Mo(NH)F3* → MoNF3* + H* on the Mo/N-terminated β-Mo2N(001) surface by harmonic transition-state theory on rev-vdW-DF2 (remark: this method missed its lab check on barriers) -> decadic logarithm of the forward rate coefficient in s⁻¹ at 200 °C 3.0, decadic logarithm of the forward rate coefficient in s⁻¹ at 300 °C 4.7, decadic logarithm of the forward rate coefficient in s⁻¹ at 400 °C 6.0, log10 of the site-normalized backward rate constant in s⁻¹ at unit coverages, 300 °C 3.6
gaseous In(SH), name: (sulfanyl)indium by ωB97M-V without VV10//ωB97X-D3(BJ) (remark: not checked against measurements) -> electronic contribution to the mean static polarizability 10.5 Å^3
gas-phase reaction ZnF2 → ZnF + F by ωB97M(2)//PBE0-D3(BJ) -> enthalpy of bond dissociation at 298 K 497.4 kJ/mol
dissociative attachment process e + TaF3 → F⁻ + TaF2 in the gas phase by r²SCAN-D4//ωB97X-D3(BJ) (remark: not checked against measurements; a ground state's spin is unsure) -> thermodynamic threshold energy at 0 K 3.19 eV
polar Pca2₁ orthorhombic Hf0.5Zr0.5O2, in-plane lattice fixed to the polar phase's (111) plane at -3% biaxial strain, most stable orientation of this phase, one Hf16Zr16O64 special quasirandom structure by r²SCAN+rVV10 -> average AIM (Bader) charge of Hf 2.72 e, average AIM (Bader) charge of Zr 2.69 e, average AIM (Bader) charge of O -1.35 e
Ru (P63/mmc), As on Ru's site at the I2 stacking fault on (0001) by r²SCAN (remark: not checked against measurements) -> E_seg at the site nearest the fault plane, negative for binding -0.607 eV
bare wurtzite ZnO(10-10), C atom (in C2H6N; bonded to 3 H and N; one of 2 alike) of the adsorbed product of the step SiMe3(NMe2) → SiMe3* + NMe2*, coverage 0.75 per nm² by PBEsol ΔSCF on r²SCAN+rVV10 geometries (remark: not checked against measurements; the product may have lower forms) -> shift in carbon 1s binding energy from its value for C bonded to 3 H and one N in N,N-dimethyltrimethylsilylamine vapour -1.11 eV
molybdenum disilicide (MoSi2) (#139), titanium at an interstitial site by r²SCAN (remark: not checked against measurements; may not be converged with the cell's size) -> E_sol(Ti) vs. bulk Ti 5.79 eV
a-InGaZnO4 (cooling rate 270 K/ps), O atom (neighbours Ga at 1.84 Å (which has 4 O), Zn at 1.94 Å (4 O), In at 2.06 Å (3 O); 2.83 Å from the defect) at an O vacancy holding one H (charge 0; as H on metal; the missing O was bonded to 2 In and 2 Zn; nearest metals Zn at 1.9 Å, In at 2.0 Å, In at 2.5 Å, Zn at 2.8 Å and In at 3.5 Å) by HSE06 on r²SCAN geometries (remark: not checked against measurements; a learned potential made the glass; this form is never the stable one in HSE06) -> Fermi contact coupling A_iso of ¹⁷O -51.1 MHz, oxygen-17 principal hyperfine parameter A of smallest magnitude -37.3 MHz, intermediate-magnitude principal component of the oxygen-17 hyperfine interaction -38.1 MHz, oxygen-17 principal hyperfine parameter A of largest magnitude -77.8 MHz
tetragonal SnO2 (P42/mnm) with 2.08% of the O atoms replaced by Se (1.1×10²¹ cm⁻³), periodic array of neutral dopants, at the undoped r2SCAN lattice, site symmetry m, no spin-orbit coupling by TASK on r²SCAN geometries (remark: not checked against measurements; another form is close in energy, and other methods may prefer it; other states lie between the host-like edges) -> calculated gap between occupied and unoccupied bands of the doped supercell at the sampled k-points 2.099 eV
CH3NCH2 surface species on a TaSi2(10-12) slab with silicon termination by RPBE//rev-vdW-DF2 (remark: the same calculation in rev-vdW-DF2 missed its lab check) -> adsorption energy E_ads (negative = bound) -0.95 eV, E_f [CH4(g)/NH3(g)/H2(g) reference] 2.37 eV
electron-induced dipolar dissociation of gaseous SeO3 into O⁻ and SeO2⁺ by B2GP-PLYP-D3(BJ)//ωB97X-D3(BJ) (remark: not checked against measurements) -> thermodynamic threshold energy at 0 K 12.37 eV
Si(111), with one H on each top Si atom, after replacing 7.8 H per nm² by Cl, removal of one surface atom as SiCl2(g), 1.15 nm² cell by HSE06//r²SCAN+rVV10 (remark: not checked against measurements; an upper bound) -> removal energy at the easiest site found, with any ligands taken from the surface 5.54 eV
gas-phase dissociation HfCp2(OMe) → HfCp(OMe) + Cp by B2GP-PLYP-D3(BJ)//ωB97X-D3(BJ) (remark: not checked against measurements) -> bond strength (BDE, 0 K) 4.54 eV
amorphous-phase Ga2O3, Ga atom (with a share of the trapped electrons; neighbours O at 1.90, 1.91 and 1.92 Å; nearest metal Ga at 2.41 Å; 1.71 Å from the defect) at an O vacancy holding one H (charge -1; as H on metal; the missing O was bonded to 3 Ga; nearest metals Ga at 1.7 Å, Ga at 1.9 Å, Ga at 2.3 Å, Ga at 3.4 Å and Ga at 3.6 Å) by r²SCAN (remark: such values missed their lab check; a learned potential made the glass; metals trap two of the electrons, and in HSE06 such forms are almost never as stable as charge +1; the sign means little, as η is near 1) -> ⁷¹Ga QCC (C_Q) 16.3 MHz, η (EFG) 0.90
HNMe2 adsorbed on bare anatase TiO2(101), undissociated, 0.86 molecules/nm² by rev-vdW-DF2//r²SCAN+rVV10 -> adsorption energy (negative if bound) -1.35 eV
aqueous cleavage of the Hf-O bond of Hf(OH)3-OZr(OH)3 (a cluster model of doped or mixed HfO2) by F⁻, 3 extra explicit H2O, [etchant] = 1 M, incoming ligand coordinates to the metal first by r²SCAN-D4/SMD//B3LYP-D4 (remark: this method missed its lab check; includes the metal's uptake of water; the metal may hold too few waters; forms with a further bridge, which can be much lower, were left out) -> product-complex free energy at 25 °C, referenced to the free reactants -73.2 kJ/mol
Ti-doped zinc-blende ZnO (2.08% of cation sites) with 2.08% compensating cation vacancies, no applied stress, one SQS realization with cell contents Zn46TiO48 by LDA (remark: not checked against measurements) -> unit-cell dimension a 4.493 Å
AlBr surface species on an Al3Ta(110) slab with aluminum termination by detailed balance with unit sticking on optB88-vdW//rev-vdW-DF2 (remark: the same calculation in rev-vdW-DF2 missed its lab check on binding energies; the surface itself rearranges; some starts fell apart, so it may be short-lived) -> log10(k_des/s⁻¹) at 200 °C 1.0, log10(k_des/s⁻¹) at 300 °C 3.6, log10(k_des/s⁻¹) at 400 °C 5.4
delta′-Al3Li by HSE06 (remark: not checked against measurements) -> SF, summed over both spins 37.0 Å⁻², average Fermi velocity 14.1 ×10⁵ m/s, N(EF) 0.273 states/(eV atom)
the gas-phase addition MoOCl3 + H2 → MoH(OH)Cl3 by PBE0-D3(BJ)//ωB97X-D3(BJ) (remark: not checked against measurements) -> ΔH_rxn at 298 K 57.3 kJ/mol
gaseous TiCpF2, name: (cyclopentadienyl)difluorotitanium by PBE0-D3(BJ)//ωB97X-D3(BJ) (remark: not checked against measurements) -> vertical ionization energy 7.87 eV, adiabatic ionisation energy 7.72 eV, E(neutral) − E(anion) with both at the neutral equilibrium geometry 0.21 eV
self-trapped holes (a peroxide at charge +2) in amorphous In-Zn oxide (In:Zn = 1:1), on atoms within a few Å of an O site at the top of the valence band, originally bonded to Zn at 1.90 Å, Zn at 1.92 Å, In at 2.13 Å by r²SCAN (remark: a learned potential made the glass; not checked against measurements, and a related check on crystals missed; a single hole may be bound too weakly; one site in one model; the holes would rather be in the valence band) -> trap depth Ec − Et (1+/0) 0.96 eV, trap level Et − Ev (1+/0) -0.09 eV
copper (Cu) (#225), pair of substitutional F and P atoms on the Cu sublattice, 108-site cell, d_pair = 3.22 Å, site-to-site distance 3.57 Å, 4 host neighbors in common by r²SCAN -> shortest P-Cu interatomic distance 2.52 Å, off-center displacement of P 0.01 Å
amorphous multicomponent oxide with In, Ga and Zn cations in a mole ratio of 4:1:1, In atom (neighbours O at 2.07, 2.08, 2.15 and 2.18 Å; nearest metal In at 3.16 Å; 1.89 Å from the defect) with the most spin in its sphere at an O vacancy holding one H (charge 0; as H on metal; the missing O was bonded to 3 In and 1 Ga; nearest metals In at 1.8 Å, In at 1.9 Å, In at 2.5 Å, In at 3.3 Å and In at 3.4 Å) by LAK on r²SCAN geometries (remark: not checked against measurements; a learned potential made the glass; it may ionize in a larger cell; the isotropic part lacks core polarization; this form is never the stable one in HSE06) -> a_iso(¹¹⁵In) 1760 MHz, smallest-magnitude eigenvalue of the In-115 hyperfine matrix 1697 MHz, ¹¹⁵In hyperfine coupling tensor principal component (intermediate in magnitude) 1702 MHz, A_max(¹¹⁵In) (hyperfine principal value of largest magnitude) 1881 MHz
HF on the siloxane-terminated α-quartz SiO2(0001) surface, undissociated, 0.70 molecules/nm² by HSE06-D3//r²SCAN+rVV10 (remark: not checked against measurements) -> adsorption energy (negative if bound) -0.22 eV
pristine TiN(100), N atom (bonded to C and N, and to Ti of the surface) of intact adsorbed 1,2,4-triazole, surface coverage 0.86 nm⁻² by PBEsol ΔSCF on r²SCAN+rVV10 geometries (remark: not checked against measurements) -> core-level N 1s binding-energy shift (relative to N bonded to C and N in gaseous triazole, after adding the adsorbate-free surface's work function) -2.52 eV
an O vacancy near the interface of amorphous ZrO2 on amorphous Al2O3, 5.2 Å into the amorphous Al2O3 from interface 2, at a site bonded to 3 Al by TASK (remark: one site in one model; a lower structure may be missing; the same calculation in HSE06 missed its lab check) -> thermodynamic charge-state transition energy (+2/0) measured from the valence band top of amorphous ZrO2 3.56 eV
the gas-phase reaction Al(CH3CH(CH3)O)I2 → Al(CH3CHO)I2 + CH3 by rev-vdW-DF2//PBE0-D3(BJ) (remark: not checked against measurements) -> enthalpy of reaction at 298 K 349.6 kJ/mol
Hf0.5Zr0.5O2 (polar orthorhombic, Pca2_1) co-doped with Al on 6.25% and Si on 3.12% of cation sites, with charge-compensating vacancies on 1.56% of the O sublattice, no applied stress, one quasirandom Zr15Hf14Al2SiO63 supercell, single-domain homogeneous reversal, Pbcm-mediated, O crossing from one side of the cation planes to the other by r²SCAN (remark: the same calculation in r2SCAN+rVV10 missed its lab check; the polar phase is strongly distorted; real films switch at far lower fields) -> forward-switching intrinsic Ec, from the steepest gradient of the energy–polarization path 15.0 MV/cm, Ec,int from the path's maximum slope, backward direction 36.2 MV/cm
aqueous conversion of [MoO3Cl2(H2O)]²⁻ (distorted octahedral, singlet) to [MoO2Cl2(OH)2]²⁻ (octahedral, singlet), liquid water as the balancing species by ωB97M-V/SMD//B3LYP-D4 with no outer waters (remark: not checked against measurements) -> Gibbs energy change under standard-state conditions at 25 °C -2.7 kJ/mol
bare TiC(100) versus amorphous SiO2 with 4.1 OH per nm², initial uptake of HfCl4 with no inhibitor, p_precursor = 10 Pa by transition-state theory on optB88-vdW//r²SCAN+rVV10 (no better than guessing on published processes) (remark: r2SCAN+rVV10 missed its lab check on sticking probabilities; first steps on ideal surfaces, not a film's selectivity; one patch of a glass that a learned potential made; the slab has a lower form; this approach missed its lab check on selectivity; uptake on TiC(100) may be too high) -> log₁₀(r(TiC(100))/r(SiO2)), T = 150 °C 0.0, log₁₀(r(TiC(100))/r(SiO2)), T = 250 °C 0.0, log₁₀(r(TiC(100))/r(SiO2)), T = 350 °C 0.1